First-principles data

Formula  Symmetry  System  Method  Remark  Work function [eV]  measured
Na3Bi  Fm-3m  (110) surface, 8.1 Å film  HSE06 hybrid DFT  doubtful: the step to a band edge, which was taken from another method's bands, may not hold here  3.85  -
hexagonal Pd2Ge  P-62m  (10-10) surface plane, 17.3 Å film  DFT-LDA  -  5.02  -
monoclinic PdNi2  C2/c  (001) surface plane, 10.5 Å film  DFT (PBEsol)  -  5.18  -
3R-CuInO2  -  (10-10) surface plane, 5.7 Å film  DFT-LDA  -  5.87  -
orthorhombic NbWS4  Pmma  nanosheet, 2 layers  DFT (PBE)  -  5.93  -
tetragonal Co3Ag  I4/mmm  (100) surface plane, 7.4 Å film  PW91  -  4.19  -
rhombohedral Zr2CN  R-3m  (11-20) surface plane, 4.9 Å film  r2SCAN meta-GGA  -  3.22  -
orthorhombic In2GaTe3  Immm  (100) surface plane, 6.5 Å film  r2SCAN meta-GGA  -  4.71  -
Y3Au2  P4/mbm  (100) surface, 12.1 Å film  DFT-LDA  -  3.71  -
tetragonal CoNiSi4  I4_1/amd  (110) surface plane, 5.7 Å film  r2SCAN meta-GGA  -  4.99  -
FeB-type TiSi  Pnma  (100) surface, 9.7 Å film  rVV10  -  3.25  -
Bi2Sb2SeTe5  -  Sn substituting for Sb (next to 1 Se and 5 Te) in a sheet, 1 in 4  DFT (PBEsol)  doubtful  4.82  -
hexagonal In2Bi  P6_3/mmc  (11-20) surface plane, 11.0 Å film  DFT (PBE)  -  3.99  -
Ru3RhCo2Al6  P2/m  (100) surface, 12.4 Å film  DFT (PBEsol)  -  4.86  -
monoclinic TiGeSi  C2/c  (010) surface plane, 8.4 Å film  DFT (PBEsol)  -  4.52  -
hcp Fe  -  (0001) surface plane, 9.6 Å film  rSCAN  doubtful  5.30  Fe (α): work function 4.5 eV (Richardson value, thermionic emission)